{"formula": "an O vacancy in a stack of amorphous Al2O3 between TiN(001) electrodes", "case": "3.8 Å from the electrode's outer plane at interface 1, in the amorphous Al2O3, at a site bonded to 3 Al, 8.6×10¹³ per cm²", "xc": "LAK", "remark": "one site in one model; includes a wider rearrangement of the stack; not checked against measurements", "scavenging energy to move this site's O into the electrode (negative if favourable) (on an inner site of the electrode's N, which is pushed towards the interface or into it) [eV]": 5.73}
{"formula": "rhodium 3-mer on clean hexagonal La2O3(0001)", "case": "lowest in energy among the flat-lying isomers", "xc": "r²SCAN+rVV10", "shortest Rh-Rh distance within the cluster [Å]": 2.45, "shortest distance to a surface O atom [Å]": 2.05, "net Bader charge on the cluster [e]": -0.08, "net Hirshfeld spin moment on the cluster [μB]": 4.7, "adhesion energy against the free cluster frozen in this shape (positive if bound) [eV]": 4.28}